ωB97M-V/SMD//B3LYP-D4 gives H2PO4⁻-induced splitting of Si(CH3)2(NH2)-NHSiH3 (SiCN model cluster) at its Si–N bond under aqueous conditions (associative pathway, 3 additional explicit waters, etchant concentration 1 mol/L) (remark: this method missed its lab check; ωB97M-V's Si-N barriers are far below those from measured etch rates) a Gibbs energy of activation at 25 °C taken as the largest increase from the reactants or any preceding minimum of 40.3 kJ/mol, a log10 of the per-bond transition state theory rate in s⁻¹ at 25 °C in 1 M etchant of 5.7 and a common logarithm of the per-bond second-order rate constant k_2 in L mol⁻¹ s⁻¹ (Eyring theory, 25 °C, infinite dilution) of 5.7.
r2SCAN-D4/SMD//B3LYP-D4 gives the aqueous cleavage of the Ge-Ge bond of GeH2-Ge on an edge of a ten-atom cage cut from germanium and capped with H, as on a (100) face (a cluster model of germanium) by HF (3 further explicit waters, etchant at 1 mol/L, an alternative to the lowest path found, direct path with no adduct) (remark: this method missed its lab check; ωB97M-V's barriers for Ge and SiGe are far above those from measured etch rates) a Gibbs energy of activation at 25 °C taken as the largest increase from the reactants or any preceding minimum of 165.8 kJ/mol.
r2SCAN-D4/SMD//B3LYP-D4 gives OH⁻ attack with Si–N bond breaking at the SiF2-NH site of a SiF2NH(SiH2NH)3 ring cluster representing silicon nitride in aqueous medium (with 3 extra explicit water molecules and 1 M etchant, via an associative route other than the lowest route identified) (remark: this method missed its lab check; ωB97M-V's Si-N barriers are far below those from measured etch rates) a Gibbs energy of activation at 25 °C taken as the largest increase from the reactants or any preceding minimum of 54.6 kJ/mol.
r2SCAN-D4/SMD//B3LYP-D4 gives the aqueous cleavage of the Si-Ge bond of SiF3-Ge(SiH3)3 (a cluster model of SiGe) by F⁻ (3 further explicit waters, etchant at 1 mol/L, associative path) (remark: this method missed its lab check; rough, as its top isn't a saddle; ωB97M-V's barriers for Ge and SiGe are far above those from measured etch rates) a Gibbs energy of activation at 25 °C taken as the largest increase from the reactants or any preceding minimum of 26.6 kJ/mol and a log10 of the per-bond transition state theory rate in s⁻¹ at 25 °C in 1 M etchant of 8.1.
ωB97M-V/C-PCM//B3LYP-D4 predicts that wet-chemical oxidation by aqueous HO2⁻ of the Si-H bond in SiH(OH)2-H (extra explicit H2O: 3, etchant: 1 mol/L, reaction type: multistep oxidation) (remark: this method missed its lab check; probably too high, as this functional overestimates saddles with a long O-O bond) has a Gibbs energy of activation at 25 °C taken as the largest increase from the reactants or any preceding minimum of 62.8 kJ/mol and a log10 of the per-bond transition state theory rate in s⁻¹ at 25 °C in 1 M etchant of 1.8.
r2SCAN-D4/SMD//B3LYP-D4 predicts that the aqueous cleavage of the Si-O bond of Si(OH)F2-OH by two HF (3 extra explicit H2O, [preassociated etchant] = 1 M, associative alternative to the lowest-energy path found) (remark: this method missed its lab check) has a Gibbs energy of activation at 25 °C taken as the largest increase from the reactants or any preceding minimum of 32.7 kJ/mol.
ωB97M-V/SMD//B3LYP-D4 gives the combined attack of H3PO4 and H3O⁺ on a Si(OSiH3)2(OH)-OSiH3 cluster representing SiO2 with Si–O bond rupture in aqueous medium (microsolvated by 3 additional H2O, c(preassociated etchant) = 1 mol/L, associative path) (remark: this method missed its lab check) a Gibbs energy of activation at 25 °C taken as the largest increase from the reactants or any preceding minimum of 78.7 kJ/mol and a log₁₀(k_TST/s⁻¹) per bond (25 °C, [preassociated etchant] = 1 M) of -1.0.
r2SCAN-D4/SMD//B3LYP-D4 predicts that OH⁻-induced splitting of AlCl2(H2O)-PH2 (AlP model cluster) at its Al–P bond under aqueous conditions (3 extra explicit H2O, [etchant] = 1 M, hydrolysis pathway) (remark: this method missed its lab check; a lower path may exist; the metal has fewer neighbors than in many solids, so may react far more easily than its film; the metal may hold too few waters; ωB97M-V's barriers on metals are below measured ones) has a Gibbs energy of activation at 25 °C taken as the largest increase from the reactants or any preceding minimum of 44.2 kJ/mol and a log10 of the per-bond transition state theory rate in s⁻¹ at 25 °C in 1 M etchant of 5.1.
ωB97M-V/C-PCM//B3LYP-D4 gives the oxidation of the Si-C bond in Si(OH)F2-CH3 (a low-k organosilicate cluster model) by HO2⁻ in aqueous solution (extra explicit H2O: 3, etchant: 1 mol/L, reaction type: multistep oxidation) (remark: this method missed its lab check; probably too high, as this functional overestimates saddles with a long O-O bond) a Gibbs energy of activation at 25 °C taken as the largest increase from the reactants or any preceding minimum of 117.8 kJ/mol and a log10 of the per-bond transition state theory rate in s⁻¹ at 25 °C in 1 M etchant of -7.8.
DLPNO-CCSD(T)/CBS//B3LYP-D4 plus ωB97M-V/SMD solvation predicts that acid hydrolysis of the Si-C bond of SiF3-CH2F by H3O⁺ in water (cluster model of an as-deposited or plasma-treated low-k film) (associative pathway, 3 additional explicit waters, etchant concentration 1 mol/L) (remark: this method missed its lab check; probably too high, as the hydronium must stay beside the bond) has a Gibbs energy of activation at 25 °C taken as the largest increase from the reactants or any preceding minimum of 184.7 kJ/mol and a log10 of the per-bond transition state theory rate in s⁻¹ at 25 °C in 1 M etchant of -19.6.
ωB97M-V/C-PCM//B3LYP-D4 predicts that Si–O bond cleavage in the low-k organosilicate cluster model Si(CH3)(OH)2–OSi(OH)3 by OH⁻ with N(CH3)4⁺ in aqueous solution (microsolvated by 3 additional H2O, c(preassociated etchant) = 1 mol/L, associative path) (remark: this method missed its lab check) has a Gibbs energy of activation at 25 °C taken as the largest increase from the reactants or any preceding minimum of 67.4 kJ/mol and a log₁₀(k_TST/s⁻¹) per bond (25 °C, [preassociated etchant] = 1 M) of 1.0.
r2SCAN-D4/SMD//B3LYP-D4 predicts that the aqueous oxidation of the Si-P bond of SiH2(OH)-PH2 (a cluster model of phosphorus-doped silicon) by H2O2 (extra explicit H2O: 3, etchant: 1 mol/L, reaction type: multistep oxidation) (remark: this method missed its lab check) has a Gibbs energy of activation at 25 °C taken as the largest increase from the reactants or any preceding minimum of 59.8 kJ/mol and a log10 of the per-bond transition state theory rate in s⁻¹ at 25 °C in 1 M etchant of 2.3.